DFT results

formula  system  theory  remark  result
hydroxylated anatase TiO2(001) surface (4.7 terminal OH/nm²)  C atom (in C6H18N3O3Ti; bonded to 2 H, N and O) of the adsorbed product of the step O-Ti(NMe2)3* + O3 → O-Ti(NMe2)2(NMeCH2-OOOH)* (earlier: Ti(NMe2)4 binds at O-H and loses NMe2 as HNMe2), areal coverage of 0.78 per square nanometer  PBEsol ΔSCF on r2SCAN+rVV10 geometries  not checked against measurements; the real surface's full reconstruction is left out; the product may have lower forms  core-level C 1s binding-energy shift (relative to C bonded to 3 H and N in gaseous Ti(NMe2)4, a mean over 8 such atoms) 1.13 eV
α-cristobalite SiO2(101) with 4.9 Q³ silanols/nm²  C atom (in a molecule with no bond to the surface; bonded to 3 H and Si) of intact adsorbed SiMe(OMe)3, areal coverage of 0.61 per square nanometer  r2SCAN ΔSCF on r2SCAN+rVV10 geometries  not checked against measurements  core-level C 1s binding-energy shift (relative to C bonded to 3 H and Si in gaseous SiMe(OMe)3) 0.83 eV; initial-state part of the C 1s shift (relative to C bonded to 3 H and Si in gaseous SiMe(OMe)3) 1.37 eV; final-state (screening) part of the C 1s shift (relative to C bonded to 3 H and Si in gaseous SiMe(OMe)3) -0.54 eV
clean TiN(100) surface  C atom (bonded to H and 2 C; one of 4 alike) of intact adsorbed benzotriazole, areal coverage of 0.86 per square nanometer  r2SCAN ΔSCF on r2SCAN+rVV10 geometries  not checked against measurements  core-level C 1s binding-energy shift (relative to C bonded to H and 2 C in gaseous benzotriazole, a mean over 4 such atoms, after adding the adsorbate-free surface's work function) -3.36 eV; initial-state part of the C 1s shift (relative to C bonded to H and 2 C in gaseous benzotriazole, a mean over 4 such atoms, after adding the adsorbate-free surface's work function) -0.39 eV; final-state (screening) part of the C 1s shift (relative to C bonded to H and 2 C in gaseous benzotriazole, a mean over 4 such atoms, after adding the adsorbate-free surface's work function) -2.97 eV
hydroxyl-covered monoclinic ZrO2(-111) with a bridging OH density of 4.5 × 10¹⁴ cm⁻²  C atom (bonded to 3 F and C) of intact adsorbed CF3COOH, areal coverage of 0.75 per square nanometer  PBEsol ΔSCF on r2SCAN+rVV10 geometries  not checked against measurements; at best metastable, as a reacted form is lower; a bond of the surface opens  core-level C 1s binding-energy shift (relative to C bonded to 3 F and C in gaseous CF3COOH) -2.32 eV
clean Mo(110)  C atom (bonded to 3 H and Pt, and to Mo of the surface; one of 2 alike) of intact adsorbed Pt(MeCp)Me3, areal coverage of 0.89 per square nanometer  RPBE ΔSCF on r2SCAN+rVV10 geometries  not checked against measurements; partly dissociated, with a bond stretched by over 18%  core-level C 1s binding-energy shift (relative to C bonded to 3 H and Pt in gaseous Pt(MeCp)Me3, after adding the adsorbate-free surface's work function) -0.78 eV
Ir(111)-(2×2) with 0.25 ML of O in fcc sites  C atom (in C10H10Co2O4; bonded to O and Co, and to Ir of the surface) of reacted dicobalt hexacarbonyl tert-butylacetylene (split into C10H10Co2O4 (on Ir), CO (on Ir and O) and CO2 (with O from the slab, with no bond to the surface)), areal coverage of 0.98 per square nanometer  r2SCAN ΔSCF on r2SCAN+rVV10 geometries  not checked against measurements; other products may be lower  core-level C 1s binding-energy shift (relative to C bonded to O and Co in gaseous CCTBA, a mean over 6 such atoms, after adding the adsorbate-free surface's work function) -1.92 eV; initial-state part of the C 1s shift (relative to C bonded to O and Co in gaseous CCTBA, a mean over 6 such atoms, after adding the adsorbate-free surface's work function) 0.91 eV; final-state (screening) part of the C 1s shift (relative to C bonded to O and Co in gaseous CCTBA, a mean over 6 such atoms, after adding the adsorbate-free surface's work function) -2.83 eV
(0001)-oriented hexagonal La2O3 with a hydroxylated surface carrying 10.0 OH sites per nm²  C atom (bonded to 3 H and O) of intact adsorbed MeOH, areal coverage of 0.83 per square nanometer  PBEsol ΔSCF on r2SCAN+rVV10 geometries  not checked against measurements; one of several forms of this termination; the surface is metastable, as it has a lower form; a bond of the surface opens; a little less sure, as it converged slowly  core-level C 1s binding-energy shift (relative to C bonded to 3 H and O in gaseous MeOH) -2.12 eV
SiO2 on the basal planes of 4H-SiC  C atom (bonded to 1 C at 1.31 Å and 2 Si at 1.83 Å; bonded to the added C; 6.0 Å into the 4H-SiC from the interface at the Si face (0001) of 4H-SiC) at interstitial C (charge +1; spin moment 1 μB; 6.8 Å into the 4H-SiC from the interface at the Si face (0001) of 4H-SiC) in a stack  r2SCAN ΔSCF on HSE06 geometries  atoms' shifts narrowly missed their lab check; one small model of the interface; the mean of any spin-split line  core-level C 1s binding-energy shift (relative to the mean line inside the 4H-SiC without the defect) 0.85 eV